Simulation summary

[r2SCAN meta-GGA] zinc at the Σ3 (110) twist boundary in body-centered cubic molybdenum, substitutional at the most open Mo site, one solute per 0.84 nm² (remark: this method missed its lab check): E_seg relative to a substitutional site in bulk Mo (negative if bound) = 0.06 eV